Computed values

According to DFT-PBEsol, MAX-phase Ti2GaN has an atomic volume of 12.7 Å³/atom.